Calculated properties

RPBE predicts that Se diffusion in the Σ9 symmetric tilt grain boundary of fcc Ag with (221) boundary plane and [1-10] tilt axis (remark: the same calculation in r2SCAN missed its lab check) has an E_m of the substitutional Se–Ag vacancy pair along [1-10] of 0.20 eV, an E_m of the substitutional Se–Ag vacancy pair along [11-4] of 0.48 eV, a Se interstitial/interstitialcy migration energy, [1-10] direction of 0.39 eV and a Se interstitial/interstitialcy migration energy, [11-4] direction of 0.64 eV.